Computed values

formula  system  method  remark  ¹⁷O C_Q [MHz]  electric field gradient asymmetry parameter
amorphous InGaZnO4 (a-InGaZnO4)  O atom (bonded to 2 In and 1 Ga at 1.91 to 2.07 Å), defect-free quenched configuration #7  r2SCAN meta-GGA  such values missed their lab check; a learned potential made the glass  3.98  0.04